Calculated properties

DFT-PBEsol predicts that Na4AuI5 in R-3m has a formation energy per atom of -1.1 eV/atom.